Simulation summary

compound; symmetry; case; theory; remark; result; experimental value
BaSr2Ti3O9; P-3m1; -; rigid-ion Morse (force field); without LO-TO splitting; highest zone-center phonon frequency 788 cm-1; -
CoPd; P-6m2, No. 187; +1.5% uniaxial strain parallel to [0001]; DFT-PBE; -; theoretical band gap 0.00 eV; unstrained Pd0.5Co0.5 (alloy): band gap 0 eV (metallic, no gap)
Ru2PtNi; P3m1; -1.5% biaxial strain in the (0001) plane; SCAN; -; volume 12.9 Å³/atom; -
ordered In0.5Al0.5Bi; Pmmm, No. 47; +3.6% [001]/[100] shear strain; DFT-PBE; -; "mean distance to the nearest neighbour 3.086 Å; shortest distance from In to its first shell of neighbours 3.086 Å; longest distance from In to its first shell of neighbours 3.389 Å"; -
Zn2SSe; P-4m2; -0.8% biaxial strain in the (001) plane; DFT-PBEsol; -; strain normal to the (001) plane 0.948 %; -
PtNiCu2; Cm, No. 8; -; DFT-PBEsol; -; theoretical band gap 0.00 eV; -
BaCl2; P-62m; -; PBE+D3(BJ); -; bulk modulus 36 GPa; BaCl2 (Pnma): bulk modulus 47.2 GPa
CaCu5-type YNi5; -; -; DFT-PBE; -; "density of states within about 0.2 eV of the Fermi level 1.032 states/eV per atom; spin polarisation near the Fermi level -20.37 %; largest spin moment on one atom 0.319 μB"; -